Relaxed structures from a DFT study of these cases:
- bis(cyclopentadienyl)cobalt adsorbed on bare Mo(110)
- the reaction CoCp2 → C10H9Co* + H* (by C-H scission; CoCp2 = bis(cyclopentadienyl)cobalt) on bare Mo(110)
- the reaction CoCp2 → Co(C5H5)* + C5H5* (CoCp2 = bis(cyclopentadienyl)cobalt) on bare Mo(110)

They can include metastable forms and reference structures, such as a clean host or a free molecule. Learned potentials proposed many of the starting structures, and made any amorphous part.

A slab (C10CoH10Mo64), relaxed in r2SCAN+rVV10 with the first 32 atoms held:
85
Lattice="10.8912 0 0 -3.6304 10.2683 0 0 0 27.5" pbc="T T F"
Mo 0.908 1.284 6
Mo 3.63 1.284 6
Mo 6.353 1.284 6
Mo 9.076 1.284 6
Mo 0 3.851 6
Mo 2.723 3.851 6
Mo 5.446 3.851 6
Mo 8.168 3.851 6
Mo -0.908 6.418 6
Mo 1.815 6.418 6
Mo 4.538 6.418 6
Mo 7.261 6.418 6
Mo -1.815 8.985 6
Mo 0.908 8.985 6
Mo 3.63 8.985 6
Mo 6.353 8.985 6
Mo 0 0 8.223
Mo 2.723 0 8.223
Mo 5.446 0 8.223
Mo 8.168 0 8.223
Mo -0.908 2.567 8.223
Mo 1.815 2.567 8.223
Mo 4.538 2.567 8.223
Mo 7.261 2.567 8.223
Mo -1.815 5.134 8.223
Mo 0.908 5.134 8.223
Mo 3.63 5.134 8.223
Mo 6.353 5.134 8.223
Mo -2.723 7.701 8.223
Mo 0 7.701 8.223
Mo 2.723 7.701 8.223
Mo 5.446 7.701 8.223
Mo 9.073 1.28 10.447
Mo 5.452 3.85 10.438
Mo 1.818 6.422 10.447
Mo 7.256 6.421 10.44
Mo -1.812 8.979 10.438
Mo 0.902 1.286 10.46
Mo 3.625 1.287 10.45
Mo 6.357 1.283 10.452
Mo 0.005 3.847 10.468
Mo 8.177 3.844 10.456
Mo 2.718 3.855 10.46
Mo -0.899 6.412 10.456
Mo 4.537 6.414 10.46
Mo 0.91 8.982 10.452
Mo 3.631 8.984 10.463
Mo 6.357 8.987 10.46
Mo 4.56 2.561 12.579
Mo 7.243 2.564 12.573
Mo 3.661 5.14 12.554
Mo 6.364 5.126 12.589
Mo 9.034 5.164 12.588
Mo -2.712 7.693 12.589
Mo -0.003 7.72 12.573
Mo 2.723 7.706 12.591
Mo 5.445 7.702 12.593
Mo -0.894 10.249 12.579
Mo 7.265 10.237 12.553
Mo 1.828 10.259 12.599
Mo 4.533 10.267 12.592
Mo 1.86 2.535 12.652
Mo -0.893 2.574 12.674
Mo 0.906 5.118 12.674
C -0.714 4.356 14.47
C 0.697 2.444 14.863
C 1.559 3.661 14.863
H -1.56 4.954 14.858
C -0.686 2.933 14.982
C 0.636 4.802 14.982
H 1.025 1.452 15.139
H 2.602 3.681 15.14
H 9.343 2.322 15.215
H 0.926 5.819 15.215
Co 0.415 3.556 16.526
H 9.005 3.529 18.135
H -0.343 5.729 18.135
H -0.263 1.374 18.157
H 2.284 2.245 18.207
C 0.055 2.405 18.186
C 1.4 2.865 18.219
C -0.808 3.55 18.177
C 1.375 4.286 18.185
C 0.004 4.708 18.177
H 2.236 4.936 18.156

A slab (C10CoH10Mo64), relaxed in r2SCAN+rVV10 with the first 32 atoms held:
85
Lattice="10.8912 0 0 -3.6304 10.2683 0 0 0 27.5" pbc="T T F"
Mo 0.908 1.284 6
Mo 3.63 1.284 6
Mo 6.353 1.284 6
Mo 9.076 1.284 6
Mo 0 3.851 6
Mo 2.723 3.851 6
Mo 5.446 3.851 6
Mo 8.168 3.851 6
Mo -0.908 6.418 6
Mo 1.815 6.418 6
Mo 4.538 6.418 6
Mo 7.261 6.418 6
Mo -1.815 8.985 6
Mo 0.908 8.985 6
Mo 3.63 8.985 6
Mo 6.353 8.985 6
Mo 0 0 8.223
Mo 2.723 0 8.223
Mo 5.446 0 8.223
Mo 8.168 0 8.223
Mo -0.908 2.567 8.223
Mo 1.815 2.567 8.223
Mo 4.538 2.567 8.223
Mo 7.261 2.567 8.223
Mo -1.815 5.134 8.223
Mo 0.908 5.134 8.223
Mo 3.63 5.134 8.223
Mo 6.353 5.134 8.223
Mo -2.723 7.701 8.223
Mo 0 7.701 8.223
Mo 2.723 7.701 8.223
Mo 5.446 7.701 8.223
Mo 0.899 1.291 10.449
Mo 3.63 1.286 10.445
Mo 2.718 3.852 10.447
Mo -0.912 6.439 10.436
Mo 4.541 6.411 10.443
Mo -1.816 8.993 10.445
Mo 0.918 9.004 10.444
Mo 3.628 8.958 10.425
Mo 6.348 8.989 10.435
Mo 6.354 1.268 10.451
Mo 9.063 1.301 10.466
Mo 5.461 3.845 10.472
Mo 8.174 3.824 10.479
Mo -0.018 3.862 10.478
Mo 1.81 6.407 10.458
Mo 7.272 6.403 10.467
Mo 2.719 -0.001 12.583
Mo 5.416 0.014 12.554
Mo 4.547 2.547 12.572
Mo 1.803 2.582 12.565
Mo 0.895 5.119 12.617
Mo 3.6 5.145 12.589
Mo 6.304 5.144 12.598
Mo 0.043 7.724 12.567
Mo 2.755 7.677 12.572
Mo 5.442 7.694 12.593
Mo 8.09 7.736 12.62
Mo -3.576 10.235 12.564
Mo 4.544 10.235 12.59
Mo 7.262 2.599 12.714
Mo 9.982 2.566 12.721
Mo -1.785 5.191 12.713
C 8.299 1.312 14.413
C -0.513 6.164 14.41
C -1.977 6.582 14.417
H 8.148 0.17 14.576
H 0.201 7.027 14.6
H -2.117 7.699 14.567
H -0.326 1.404 14.803
C 9.576 1.837 15.012
Co 8.89 3.843 14.971
H 6.233 1.954 15.079
C 7.303 2.121 15.156
C -0.447 5.119 15.475
C 8.271 5.768 15.476
H 0.494 4.682 15.79
H 7.246 5.948 15.778
C 9.294 2.413 16.293
C 7.9 2.663 16.331
C -1.614 5.195 16.3
H -0.876 2.615 17.072
H 7.353 3.118 17.145
H -1.71 4.879 17.33

A slab (C10CoH10Mo64, net moment 1.5 μB), relaxed in r2SCAN+rVV10 with the first 32 atoms held:
85
Lattice="10.8912 0 0 -3.6304 10.2683 0 0 0 27.5" pbc="T T F"
Mo 0.908 1.284 6
Mo 3.63 1.284 6
Mo 6.353 1.284 6
Mo 9.076 1.284 6
Mo 0 3.851 6
Mo 2.723 3.851 6
Mo 5.446 3.851 6
Mo 8.168 3.851 6
Mo -0.908 6.418 6
Mo 1.815 6.418 6
Mo 4.538 6.418 6
Mo 7.261 6.418 6
Mo -1.815 8.985 6
Mo 0.908 8.985 6
Mo 3.63 8.985 6
Mo 6.353 8.985 6
Mo 0 0 8.223
Mo 2.723 0 8.223
Mo 5.446 0 8.223
Mo 8.168 0 8.223
Mo -0.908 2.567 8.223
Mo 1.815 2.567 8.223
Mo 4.538 2.567 8.223
Mo 7.261 2.567 8.223
Mo -1.815 5.134 8.223
Mo 0.908 5.134 8.223
Mo 3.63 5.134 8.223
Mo 6.353 5.134 8.223
Mo -2.723 7.701 8.223
Mo 0 7.701 8.223
Mo 2.723 7.701 8.223
Mo 5.446 7.701 8.223
Mo 0.896 1.266 10.427
Mo 3.63 1.274 10.441
Mo -0.008 3.846 10.441
Mo 8.169 3.852 10.434
Mo 4.545 6.427 10.448
Mo 0.909 8.985 10.434
Mo 6.338 1.296 10.463
Mo 9.071 1.286 10.459
Mo 2.722 3.85 10.453
Mo 5.436 3.856 10.462
Mo -0.889 6.406 10.463
Mo 1.824 6.411 10.462
Mo 7.267 6.413 10.459
Mo -1.81 8.98 10.459
Mo 3.625 8.989 10.459
Mo 6.352 8.983 10.463
Mo 0.003 0.003 12.578
Mo 5.434 0.02 12.591
Mo 1.825 2.579 12.577
Mo 7.274 2.58 12.584
Mo 9.94 2.575 12.566
Mo -1.792 5.129 12.591
Mo 6.407 5.141 12.556
Mo 0.009 7.716 12.584
Mo 5.464 7.726 12.583
Mo 8.163 7.707 12.596
Mo 2.712 7.754 12.556
Mo -0.886 10.229 12.565
Mo 4.546 10.265 12.596
Mo 4.5 2.572 12.693
Mo 0.926 5.099 12.693
Mo 3.652 5.164 12.664
C 2.912 2.793 14.651
C 1.666 3.672 14.652
C 4.092 3.716 14.74
C 2.141 5.093 14.742
C 3.585 5.068 15.02
H 5.055 3.404 15.132
H 1.525 5.897 15.134
H 2.902 1.84 15.168
H 0.772 3.346 15.17
H 4.186 5.919 15.303
Co 2.819 3.979 16.496
H 1.444 2.002 18.024
C 2.06 2.884 18.118
H 4.132 2.041 18.156
C 3.484 2.903 18.19
C 1.586 4.227 18.194
H 0.553 4.537 18.164
C 3.893 4.259 18.257
H 4.911 4.615 18.298
C 2.716 5.079 18.261
H 2.7 6.158 18.304

A slab (C10CoH10Mo64), relaxed in r2SCAN+rVV10 with the first 32 atoms held:
85
Lattice="10.8912 0 0 -3.6304 10.2683 0 0 0 27.5" pbc="T T F"
Mo 0.908 1.284 6
Mo 3.63 1.284 6
Mo 6.353 1.284 6
Mo 9.076 1.284 6
Mo 0 3.851 6
Mo 2.723 3.851 6
Mo 5.446 3.851 6
Mo 8.168 3.851 6
Mo -0.908 6.418 6
Mo 1.815 6.418 6
Mo 4.538 6.418 6
Mo 7.261 6.418 6
Mo -1.815 8.985 6
Mo 0.908 8.985 6
Mo 3.63 8.985 6
Mo 6.353 8.985 6
Mo 0 0 8.223
Mo 2.723 0 8.223
Mo 5.446 0 8.223
Mo 8.168 0 8.223
Mo -0.908 2.567 8.223
Mo 1.815 2.567 8.223
Mo 4.538 2.567 8.223
Mo 7.261 2.567 8.223
Mo -1.815 5.134 8.223
Mo 0.908 5.134 8.223
Mo 3.63 5.134 8.223
Mo 6.353 5.134 8.223
Mo -2.723 7.701 8.223
Mo 0 7.701 8.223
Mo 2.723 7.701 8.223
Mo 5.446 7.701 8.223
Mo 3.627 1.284 10.441
Mo 6.329 1.29 10.446
Mo 9.093 1.272 10.434
Mo -0.011 3.839 10.432
Mo 8.154 3.871 10.446
Mo -0.917 6.42 10.445
Mo 1.824 6.411 10.446
Mo 7.259 6.421 10.44
Mo 0.902 8.993 10.445
Mo 3.637 8.999 10.432
Mo 0.92 1.28 10.456
Mo 2.738 3.837 10.481
Mo 5.43 3.862 10.521
Mo 4.556 6.407 10.481
Mo -1.817 8.986 10.454
Mo 6.361 8.975 10.456
Mo -1.815 5.154 12.537
Mo 1.797 10.262 12.538
Mo 2.73 0.001 12.601
Mo 10.885 0.005 12.589
Mo 1.851 2.532 12.579
Mo 7.327 2.521 12.563
Mo -0.893 2.552 12.563
Mo 0.895 5.137 12.58
Mo -0.036 7.727 12.56
Mo 2.716 7.711 12.58
Mo 5.491 7.68 12.579
Mo 8.169 7.694 12.601
Mo 4.557 10.259 12.562
Mo 4.497 2.586 12.761
Mo 3.561 5.182 12.806
Mo 6.322 5.168 12.763
H 7.578 2.356 14.422
C 6.547 3.078 14.462
C 2.094 5.31 14.536
C 2.95 6.524 14.537
H 0.978 5.532 14.599
H 2.368 7.501 14.599
H 5.019 1.479 14.993
H 7.536 5.06 14.981
Co 4.644 4.42 15.15
C 5.433 2.464 15.212
C 6.75 4.338 15.205
C 2.628 4.451 15.615
C 3.938 6.308 15.617
H 2.142 3.531 15.919
H 4.641 7.074 15.923
C 5.322 3.08 16.495
C 6.137 4.24 16.491
C 3.473 5.245 16.45
H 4.71 2.725 17.311
H 6.267 4.94 17.304
H 3.734 5.059 17.483

A slab (C10CoH10Mo64, net moment 1.1 μB), relaxed in r2SCAN+rVV10 with the first 32 atoms held:
85
Lattice="10.8912 0 0 -3.6304 10.2683 0 0 0 27.5" pbc="T T F"
Mo 0.908 1.284 6
Mo 3.63 1.284 6
Mo 6.353 1.284 6
Mo 9.076 1.284 6
Mo 0 3.851 6
Mo 2.723 3.851 6
Mo 5.446 3.851 6
Mo 8.168 3.851 6
Mo -0.908 6.418 6
Mo 1.815 6.418 6
Mo 4.538 6.418 6
Mo 7.261 6.418 6
Mo -1.815 8.985 6
Mo 0.908 8.985 6
Mo 3.63 8.985 6
Mo 6.353 8.985 6
Mo 0 0 8.223
Mo 2.723 0 8.223
Mo 5.446 0 8.223
Mo 8.168 0 8.223
Mo -0.908 2.567 8.223
Mo 1.815 2.567 8.223
Mo 4.538 2.567 8.223
Mo 7.261 2.567 8.223
Mo -1.815 5.134 8.223
Mo 0.908 5.134 8.223
Mo 3.63 5.134 8.223
Mo 6.353 5.134 8.223
Mo -2.723 7.701 8.223
Mo 0 7.701 8.223
Mo 2.723 7.701 8.223
Mo 5.446 7.701 8.223
Mo 3.631 1.281 10.439
Mo 6.351 1.286 10.444
Mo -0.016 3.847 10.444
Mo 2.717 3.844 10.445
Mo 8.17 3.851 10.448
Mo 3.647 8.997 10.435
Mo 0.907 1.277 10.463
Mo 9.08 1.285 10.463
Mo 5.432 3.862 10.455
Mo -0.909 6.415 10.451
Mo 1.824 6.406 10.464
Mo 4.529 6.423 10.476
Mo 7.265 6.419 10.452
Mo -1.811 8.98 10.454
Mo 0.912 8.971 10.452
Mo 6.364 8.977 10.462
Mo 5.437 0.037 12.566
Mo 8.183 0.029 12.559
Mo 1.826 2.521 12.567
Mo -0.9 2.583 12.585
Mo 4.53 2.563 12.582
Mo 7.263 2.567 12.593
Mo -1.806 5.132 12.59
Mo 0.928 5.137 12.618
Mo 6.393 5.108 12.567
Mo -2.7 7.691 12.593
Mo 0.002 7.701 12.62
Mo 5.451 7.665 12.611
Mo 2.733 7.777 12.645
Mo -0.887 10.256 12.588
Mo 7.256 10.253 12.595
Mo 3.633 5.078 12.73
C 1.475 6.857 14.507
C 2.017 5.42 14.599
C 3.877 6.952 14.631
H 4.877 7.337 14.887
C 2.623 7.727 14.91
C 3.464 5.553 14.966
H 0.522 7.08 15.003
H 2.567 8.792 15.094
H 1.455 4.684 15.176
H 4.135 4.72 15.162
Co 3.118 6.687 16.536
H 5.545 6.231 17.944
H 4.573 8.738 17.862
C 4.004 7.838 18.037
C 4.514 6.521 18.078
C 2.582 7.767 18.219
H 1.903 8.607 18.218
H 3.47 4.552 18.336
C 3.409 5.628 18.278
C 2.225 6.405 18.405
H 1.227 6.023 18.554

A slab (C10CoH10Mo64), relaxed in r2SCAN+rVV10 with the first 32 atoms held:
85
Lattice="10.8912 0 0 -3.6304 10.2683 0 0 0 27.5" pbc="T T F"
Mo 0.908 1.284 6
Mo 3.63 1.284 6
Mo 6.353 1.284 6
Mo 9.076 1.284 6
Mo 0 3.851 6
Mo 2.723 3.851 6
Mo 5.446 3.851 6
Mo 8.168 3.851 6
Mo -0.908 6.418 6
Mo 1.815 6.418 6
Mo 4.538 6.418 6
Mo 7.261 6.418 6
Mo -1.815 8.985 6
Mo 0.908 8.985 6
Mo 3.63 8.985 6
Mo 6.353 8.985 6
Mo 0 0 8.223
Mo 2.723 0 8.223
Mo 5.446 0 8.223
Mo 8.168 0 8.223
Mo -0.908 2.567 8.223
Mo 1.815 2.567 8.223
Mo 4.538 2.567 8.223
Mo 7.261 2.567 8.223
Mo -1.815 5.134 8.223
Mo 0.908 5.134 8.223
Mo 3.63 5.134 8.223
Mo 6.353 5.134 8.223
Mo -2.723 7.701 8.223
Mo 0 7.701 8.223
Mo 2.723 7.701 8.223
Mo 5.446 7.701 8.223
Mo 3.607 1.271 10.417
Mo 6.33 1.274 10.441
Mo -0.879 6.43 10.436
Mo 1.841 6.438 10.403
Mo 7.294 6.412 10.448
Mo -1.819 8.99 10.449
Mo 0.887 1.297 10.453
Mo 9.032 1.288 10.463
Mo 2.712 3.849 10.45
Mo 5.465 3.826 10.467
Mo 8.171 3.846 10.521
Mo -0.003 3.858 10.45
Mo 4.568 6.398 10.459
Mo 0.907 8.986 10.456
Mo 3.638 8.984 10.455
Mo 6.35 8.986 10.46
Mo 2.705 0.032 12.576
Mo 1.816 2.524 12.587
Mo 4.548 2.549 12.602
Mo 3.594 5.148 12.561
Mo 0.903 5.164 12.635
Mo -2.697 7.741 12.573
Mo 0.009 7.739 12.568
Mo 2.744 7.684 12.564
Mo 5.454 7.681 12.599
Mo 1.814 10.229 12.571
Mo 4.507 10.254 12.58
Mo 7.25 10.258 12.573
Mo 9.973 2.557 12.698
Mo -1.774 5.262 12.662
Mo 7.185 2.474 12.779
Mo 6.408 5.18 12.756
C 0.487 3.384 14.407
Co 8.379 3.848 14.37
C 4.856 4.327 14.378
C 5.398 2.936 14.634
H 3.783 4.54 14.621
H 1.446 2.916 14.739
C 0.336 4.865 14.692
C 5.813 5.293 14.932
H 4.747 2.184 15.09
C -0.724 2.749 15.069
H 1.172 5.363 15.198
H 10.172 1.697 15.336
C 6.694 3.13 15.325
H 5.461 6.233 15.341
C -0.963 5.005 15.392
C 6.889 4.547 15.56
C 9.538 3.734 15.91
H -1.237 5.946 15.854
H 7.031 2.366 16.018
H 7.394 4.96 16.425
H 9.015 3.531 16.837

A slab (C10CoH10Mo64), relaxed in r2SCAN+rVV10 with the first 32 atoms held:
85
Lattice="10.8912 0 0 -3.6304 10.2683 0 0 0 27.5" pbc="T T F"
Mo 0.908 1.284 6
Mo 3.63 1.284 6
Mo 6.353 1.284 6
Mo 9.076 1.284 6
Mo 0 3.851 6
Mo 2.723 3.851 6
Mo 5.446 3.851 6
Mo 8.168 3.851 6
Mo -0.908 6.418 6
Mo 1.815 6.418 6
Mo 4.538 6.418 6
Mo 7.261 6.418 6
Mo -1.815 8.985 6
Mo 0.908 8.985 6
Mo 3.63 8.985 6
Mo 6.353 8.985 6
Mo 0 0 8.223
Mo 2.723 0 8.223
Mo 5.446 0 8.223
Mo 8.168 0 8.223
Mo -0.908 2.567 8.223
Mo 1.815 2.567 8.223
Mo 4.538 2.567 8.223
Mo 7.261 2.567 8.223
Mo -1.815 5.134 8.223
Mo 0.908 5.134 8.223
Mo 3.63 5.134 8.223
Mo 6.353 5.134 8.223
Mo -2.723 7.701 8.223
Mo 0 7.701 8.223
Mo 2.723 7.701 8.223
Mo 5.446 7.701 8.223
Mo 3.601 1.272 10.415
Mo 6.326 1.266 10.427
Mo -0.88 6.425 10.441
Mo 1.873 6.436 10.414
Mo 7.283 6.408 10.439
Mo -1.823 8.989 10.444
Mo 3.637 8.995 10.444
Mo 0.875 1.305 10.471
Mo 9.029 1.294 10.457
Mo 5.456 3.84 10.468
Mo -0.007 3.861 10.461
Mo 2.71 3.855 10.462
Mo 8.161 3.85 10.502
Mo 4.568 6.407 10.457
Mo 0.907 8.984 10.454
Mo 6.351 8.984 10.457
Mo 2.683 0.013 12.568
Mo 1.763 2.485 12.615
Mo 4.511 2.56 12.586
Mo -1.768 5.246 12.621
Mo 0.955 5.259 12.628
Mo -2.703 7.725 12.574
Mo 2.747 7.719 12.589
Mo 5.463 7.696 12.566
Mo -0.017 7.751 12.564
Mo 1.803 10.204 12.576
Mo 4.509 10.249 12.568
Mo 7.23 10.247 12.579
Mo 7.135 2.428 12.72
Mo 9.95 2.554 12.709
Mo 3.753 5.094 12.718
Mo 6.406 5.152 12.739
H 2.427 6.061 13.721
Co 8.186 3.8 14.321
C -0.077 4.628 14.292
C 0.189 3.164 14.468
C 4.28 3.691 14.613
C 5.28 2.578 14.711
C 5.062 4.952 14.71
H 1.198 2.843 14.811
H 4.947 1.643 15.155
H 3.36 3.598 15.185
C 6.441 4.593 15.169
C -1.136 5.001 15.204
H 4.629 5.809 15.215
C 9.921 2.702 15.284
C 6.539 3.142 15.254
H -1.354 6.024 15.484
H 9.83 1.694 15.671
C 9.318 3.838 15.925
H 6.9 5.268 15.883
H 6.978 2.621 16.1
H 8.796 3.828 16.875

A slab (C10CoH10Mo64), relaxed in r2SCAN+rVV10 with the first 32 atoms held:
85
Lattice="10.8912 0 0 -3.6304 10.2683 0 0 0 27.5" pbc="T T F"
Mo 0.908 1.284 6
Mo 3.63 1.284 6
Mo 6.353 1.284 6
Mo 9.076 1.284 6
Mo 0 3.851 6
Mo 2.723 3.851 6
Mo 5.446 3.851 6
Mo 8.168 3.851 6
Mo -0.908 6.418 6
Mo 1.815 6.418 6
Mo 4.538 6.418 6
Mo 7.261 6.418 6
Mo -1.815 8.985 6
Mo 0.908 8.985 6
Mo 3.63 8.985 6
Mo 6.353 8.985 6
Mo 0 0 8.223
Mo 2.723 0 8.223
Mo 5.446 0 8.223
Mo 8.168 0 8.223
Mo -0.908 2.567 8.223
Mo 1.815 2.567 8.223
Mo 4.538 2.567 8.223
Mo 7.261 2.567 8.223
Mo -1.815 5.134 8.223
Mo 0.908 5.134 8.223
Mo 3.63 5.134 8.223
Mo 6.353 5.134 8.223
Mo -2.723 7.701 8.223
Mo 0 7.701 8.223
Mo 2.723 7.701 8.223
Mo 5.446 7.701 8.223
Mo 3.63 1.283 10.431
Mo -0.002 3.849 10.396
Mo 1.807 6.407 10.448
Mo 7.26 6.418 10.431
Mo 3.624 8.977 10.416
Mo 0.904 1.287 10.465
Mo 6.355 1.284 10.467
Mo 9.074 1.282 10.472
Mo 2.724 3.844 10.451
Mo 8.172 3.849 10.465
Mo 5.435 3.86 10.456
Mo -0.914 6.417 10.45
Mo 4.528 6.426 10.466
Mo -1.803 8.979 10.455
Mo 0.918 8.978 10.466
Mo 6.352 8.986 10.467
Mo 0 0.006 12.645
Mo 2.705 0.011 12.574
Mo 5.422 0.049 12.558
Mo 1.849 2.546 12.562
Mo -0.868 2.623 12.616
Mo 4.551 2.578 12.582
Mo 7.266 2.569 12.646
Mo 0.913 5.142 12.589
Mo 6.37 5.121 12.574
Mo 9.045 5.159 12.562
Mo -2.718 7.718 12.582
Mo 5.5 7.696 12.558
Mo 4.518 10.24 12.62
Mo 3.593 5.132 12.7
Mo 0.01 7.665 12.7
Mo 2.754 7.747 12.683
Co 9.081 1.293 14.316
C 2.019 5.406 14.63
C 0.793 6.273 14.63
C 3.173 6.323 14.74
C 1.273 7.667 14.74
C 2.699 7.668 14.925
H 4.131 6.009 15.146
H 0.658 8.466 15.147
H 2.008 4.5 15.227
H -0.058 5.962 15.227
H 3.261 8.463 15.393
H 0.402 0.649 15.98
C 10.263 0.973 16.001
C 8.385 2.302 16.001
C 9.809 2.323 15.991
H -0.459 3.204 15.969
H 7.736 3.165 15.98
C 9.119 0.119 16.057
H 6.934 0.606 16.084
C 7.96 0.939 16.057
H 5.516 9.308 16.084

A slab (C10CoH10Mo64), relaxed in r2SCAN+rVV10 with the first 32 atoms held:
85
Lattice="10.8912 0 0 -3.6304 10.2683 0 0 0 27.5" pbc="T T F"
Mo 0.908 1.284 6
Mo 3.63 1.284 6
Mo 6.353 1.284 6
Mo 9.076 1.284 6
Mo 0 3.851 6
Mo 2.723 3.851 6
Mo 5.446 3.851 6
Mo 8.168 3.851 6
Mo -0.908 6.418 6
Mo 1.815 6.418 6
Mo 4.538 6.418 6
Mo 7.261 6.418 6
Mo -1.815 8.985 6
Mo 0.908 8.985 6
Mo 3.63 8.985 6
Mo 6.353 8.985 6
Mo 0 0 8.223
Mo 2.723 0 8.223
Mo 5.446 0 8.223
Mo 8.168 0 8.223
Mo -0.908 2.567 8.223
Mo 1.815 2.567 8.223
Mo 4.538 2.567 8.223
Mo 7.261 2.567 8.223
Mo -1.815 5.134 8.223
Mo 0.908 5.134 8.223
Mo 3.63 5.134 8.223
Mo 6.353 5.134 8.223
Mo -2.723 7.701 8.223
Mo 0 7.701 8.223
Mo 2.723 7.701 8.223
Mo 5.446 7.701 8.223
Mo 3.631 1.283 10.431
Mo -0.001 3.848 10.397
Mo 1.808 6.407 10.449
Mo 7.261 6.418 10.431
Mo 3.625 8.976 10.417
Mo 0.905 1.286 10.464
Mo 6.355 1.283 10.467
Mo 9.075 1.282 10.472
Mo 2.723 3.844 10.45
Mo 8.172 3.849 10.464
Mo 5.435 3.861 10.455
Mo -0.914 6.417 10.45
Mo 4.528 6.425 10.467
Mo -1.802 8.979 10.455
Mo 0.918 8.978 10.466
Mo 6.352 8.986 10.467
Mo 0 0.006 12.645
Mo 2.705 0.012 12.574
Mo 5.423 0.049 12.558
Mo 1.849 2.546 12.561
Mo -0.868 2.624 12.615
Mo 4.551 2.578 12.582
Mo 7.266 2.569 12.644
Mo 0.914 5.144 12.59
Mo 6.37 5.121 12.574
Mo 9.046 5.159 12.562
Mo -2.716 7.716 12.582
Mo 5.5 7.696 12.557
Mo 4.519 10.241 12.622
Mo 3.592 5.131 12.7
Mo 0.01 7.664 12.7
Mo 2.756 7.748 12.684
Co 9.08 1.298 14.316
C 2.022 5.412 14.63
C 0.796 6.28 14.63
C 3.177 6.327 14.739
C 1.279 7.674 14.741
C 2.705 7.674 14.925
H 4.135 6.013 15.146
H 0.665 8.473 15.148
H 2.01 4.506 15.228
H -0.054 5.97 15.228
H 3.269 8.466 15.395
H 0.405 0.68 15.984
C 10.263 0.993 16.002
C 8.372 2.303 15.999
C 9.796 2.339 15.99
H -0.481 3.226 15.968
H 7.715 3.16 15.976
C 9.128 0.128 16.058
H 6.938 0.593 16.083
C 7.961 0.937 16.056
H 5.536 9.318 16.086

A slab (C10CoH10Mo64), relaxed in r2SCAN+rVV10 with the first 32 atoms held:
85
Lattice="10.8912 0 0 -3.6304 10.2683 0 0 0 27.5" pbc="T T F"
Mo 0.908 1.284 6
Mo 3.63 1.284 6
Mo 6.353 1.284 6
Mo 9.076 1.284 6
Mo 0 3.851 6
Mo 2.723 3.851 6
Mo 5.446 3.851 6
Mo 8.168 3.851 6
Mo -0.908 6.418 6
Mo 1.815 6.418 6
Mo 4.538 6.418 6
Mo 7.261 6.418 6
Mo -1.815 8.985 6
Mo 0.908 8.985 6
Mo 3.63 8.985 6
Mo 6.353 8.985 6
Mo 0 0 8.223
Mo 2.723 0 8.223
Mo 5.446 0 8.223
Mo 8.168 0 8.223
Mo -0.908 2.567 8.223
Mo 1.815 2.567 8.223
Mo 4.538 2.567 8.223
Mo 7.261 2.567 8.223
Mo -1.815 5.134 8.223
Mo 0.908 5.134 8.223
Mo 3.63 5.134 8.223
Mo 6.353 5.134 8.223
Mo -2.723 7.701 8.223
Mo 0 7.701 8.223
Mo 2.723 7.701 8.223
Mo 5.446 7.701 8.223
Mo 0.891 1.294 10.439
Mo 6.341 1.267 10.432
Mo 8.173 3.858 10.423
Mo -0.889 6.444 10.427
Mo 1.839 6.416 10.437
Mo 4.554 6.405 10.439
Mo -1.824 9.006 10.437
Mo 0.915 8.995 10.413
Mo 3.6 1.299 10.452
Mo 9.057 1.292 10.479
Mo 5.46 3.835 10.48
Mo -0.013 3.862 10.482
Mo 2.71 3.853 10.462
Mo 7.275 6.41 10.484
Mo 3.655 8.962 10.453
Mo 6.36 8.974 10.463
Mo 0.003 7.705 12.53
Mo 1.762 10.193 12.463
Mo 2.667 0.037 12.568
Mo -0.902 2.556 12.617
Mo 1.79 2.561 12.592
Mo 4.525 2.553 12.649
Mo 3.633 5.119 12.583
Mo 6.341 5.136 12.618
Mo 2.776 7.661 12.568
Mo 5.447 7.676 12.592
Mo 7.245 10.265 12.583
Mo 7.193 2.47 12.691
Mo 9.073 5.13 12.699
Mo 0.916 5.186 12.701
Mo -2.677 7.727 12.702
Mo 4.529 10.254 12.65
Co 8.081 3.737 14.463
C 7.204 1.19 14.559
C 5.973 2.062 14.556
C 0.267 6.789 14.647
C -0.947 7.649 14.648
H 7.07 0.086 14.671
H 4.974 1.57 14.665
C -0.193 5.4 14.749
C -2.105 6.755 14.751
C -1.641 5.382 14.913
H 0.412 4.611 15.192
H 1.156 7.123 15.172
H 7.84 7.064 15.193
H -0.926 8.599 15.171
C 8.153 1.865 15.472
C 6.29 3.185 15.466
H 8.803 4.748 15.731
H 9.089 1.411 15.766
H 5.549 3.917 15.756
C 7.488 2.905 16.176
H 7.831 3.392 17.081
